First-principles data

P42/nmc tetragonal ZrO$_{2}$:(Sc,H), Sc on 3.12% of cation sites, H on 1.56% of anion sites, fully relaxed Zr$_{31}$ScO$_{63}$H supercell, one special quasi-random structure by DFT (LDA) (remark: not checked against measurements) => min(a$_{pc}$, b$_{pc}$, c$_{pc}$) 5.028 Å, intermediate pseudocubic lattice constant 5.028 Å, longest pseudocubic lattice parameter 5.103 Å
ferroelectric Pca21-phase Hf$_{0.5}$Zr$_{0.5}$O$_{2}$ with uncompensated V_O (1.56% of O sites), epitaxial constraint: polar phase (001), biaxial strain +2%, orientation of lowest energy for this phase, 1 SQS, Hf$_{16}$Zr$_{16}$O$_{63}$ by DFT-r2SCAN (remark: not checked against measurements) => min(a$_{pc}$, b$_{pc}$, c$_{pc}$) 4.993 Å, intermediate pseudocubic lattice constant 5.153 Å, longest pseudocubic lattice parameter 5.369 Å
HfO$_{2}$:Al,Si (Pbcn, cation fractions 12.5% Al and 6.25% Si, compensating V_O on 3.12% of O sites), fully relaxed Hf$_{26}$Al$_{4}$Si$_{2}$O$_{62}$ supercell, one special quasi-random structure by DFT-PBEsol (remark: not checked against measurements) => min(a$_{pc}$, b$_{pc}$, c$_{pc}$) 4.913 Å, intermediate pseudocubic lattice constant 5.071 Å, longest pseudocubic lattice parameter 5.437 Å
P42/nmc tetragonal Hf$_{0.25}$Zr$_{0.75}$O$_{2}$, Mg on 6.25% of cation sites, compensating O vacancies on 3.12% of O sites, fully relaxed Zr$_{23}$Hf$_{7}$Mg$_{2}$O$_{62}$ supercell, one special quasi-random structure by DFT-r2SCAN (remark: not checked against measurements; the tetragonal cell has distorted in this method) => min(a$_{pc}$, b$_{pc}$, c$_{pc}$) 5.093 Å, intermediate pseudocubic lattice constant 5.097 Å, longest pseudocubic lattice parameter 5.179 Å
antipolar orthorhombic (Pbca) Hf0.5Zr0.5O2 with La on 12.5% of the cation sites and compensating vacancies on 3.12% of the O sites, clamped to the polar phase's (111) plane at 0% biaxial strain, in its own lowest orientation, one quasi-random Hf14Zr14La4O62 cell by DFT (LDA) (remark: not checked against measurements) => min(a$_{pc}$, b$_{pc}$, c$_{pc}$) 5.039 Å, intermediate pseudocubic lattice constant 5.116 Å, longest pseudocubic lattice parameter 5.228 Å
Pca2₁ Hf$_{0.5}$Zr$_{0.5}$O$_{2}$:N (3.12% anion-site substitution, 1.56% of O sites vacant for charge compensation), epitaxial constraint: polar phase (111), biaxial strain 0%, orientation of lowest energy for this phase, 1 SQS, Hf$_{16}$Zr$_{16}$O$_{61}$N$_{2}$ by DFT (LDA) (remark: not checked against measurements) => min(a$_{pc}$, b$_{pc}$, c$_{pc}$) 5.000 Å, intermediate pseudocubic lattice constant 5.032 Å, longest pseudocubic lattice parameter 5.202 Å
HfO$_{2}$:Sc (Pca2₁, 12.5% cation-site substitution, 3.12% of O sites vacant for charge balance), epitaxial constraint: polar phase (001), biaxial strain +2%, orientation of lowest energy for this phase, 1 SQS, Hf$_{28}$Sc$_{4}$O$_{62}$ by DFT-r2SCAN (remark: not checked against measurements) => min(a$_{pc}$, b$_{pc}$, c$_{pc}$) 4.985 Å, intermediate pseudocubic lattice constant 5.141 Å, longest pseudocubic lattice parameter 5.325 Å
Hf$_{0.5}$Zr$_{0.5}$O$_{2}$:Ba (Pca2₁, 6.25% cation-site substitution, 3.12% of O sites vacant for charge balance), epitaxial constraint: polar phase (111), biaxial strain -2%, orientation of lowest energy for this phase, 1 SQS, Hf$_{15}$Zr$_{15}$Ba$_{2}$O$_{62}$ by DFT (LDA) (remark: not checked against measurements) => min(a$_{pc}$, b$_{pc}$, c$_{pc}$) 4.953 Å, intermediate pseudocubic lattice constant 5.030 Å, longest pseudocubic lattice parameter 5.201 Å